DFT results

At the r²SCAN+rVV10 with PBEsol's Born charges and ε∞ level, a perovskite cell of 8 BaTiO3 units with 3 of its titanium atoms replaced by hafnium (one quasi-random cell, stress-free, space group Cm, pseudocubic axes a ≤ b ≤ c, single domain at 0 K and fixed strain) (remark: this method missed its lab check; the cell is polar, so this may be a frozen ferroelectric's response) shows a mean static relative permittivity of 40.9, an εs along a of 43.8, a static dielectric constant along b of 39.5 and a static k value in the c direction of 39.5.
According to DFT-LDA, monoclinic (P21/c) HfO2 with Sc on 6.25% of the cation sites and compensating vacancies on 1.56% of the O sites (clamped to the polar phase's (001) plane at -3% biaxial strain, in its own lowest orientation, one quasi-random Hf30Sc2O63 cell) (remark: not checked against measurements) has a mean strain-clamped static permittivity, electronic plus ionic of 16.3, a static ε^S33 in the film frame, long axis along the normal and twofold axis in the plane of 14.3, a mean high-frequency relative permittivity of 5.01, a lowest principal low-frequency permittivity at constant strain, electronic plus ionic of 14.0, a median principal value of the static relative permittivity tensor, constant strain of 17.0 and a highest principal component of the static clamped-strain permittivity of 18.0.